Within LAK on r²SCAN geometries, Zn2SnO4 (P4122) doped with 1.5×10^21 cm^-3 W on Sn sites (12.5% substitution) (neutral dopants in a periodic supercell, undoped r2SCAN lattice parameters, without SOC) (remark: not checked against measurements; dopant states pin the Fermi level, so the carrier count is an estimate) is found to have a fraction of the conduction band edge state on tungsten of 11 % and a difference in conduction band edge energy between spin channels (minority minus majority) of 0.063 eV.
Within HSE06 on r²SCAN geometries, rutile-phase GeO2 (space group P42/mnm) with 6.25% of the Ge atoms replaced by W (2.2×10²¹ cm⁻³) (periodic neutral dopants, r2SCAN lattice of the undoped material, dopant site symmetry mmm, SOC not included) (remark: not checked against measurements; another form is close in energy, and other methods may prefer it) is found to have a fraction of the conduction band edge state on tungsten of 0.9 % and a difference in conduction band edge energy between spin channels (minority minus majority) of 0.030 eV.